PET-OMat-S (machine-learned potential) run on Cu2GeSTe2 [Imm2] finished: K0 = 55 GPa
PET-MAD-S 1.6 (machine-learned potential) run on TeSeO6 [R32], 2 + 2 superlattice finished: K0 = 132 GPa